DFT results

DFT (PBEsol) run on TeMoO₆ [No. 123] finished: formation energy per atom = -1.37 eV per atom
DFT (PBEsol) run on MnBi [No. 194], at 4.5 GPa finished: a-axis lattice constant = 4.137 angstrom, c-axis lattice parameter = 5.507 angstrom, density ρ = 10.74 g/cm^3, ⟨dNN⟩ = 2.755 angstrom, shortest Bi–neighbor distance in the first coordination shell = 2.757 angstrom, longest Bi bond length in the first coordination shell = 2.757 angstrom; vs measured: MnBi (NiAs type, P63/mmc) at ambient pressure: a = 4.3, c = 6.12 Å, density = 9040 kg/m³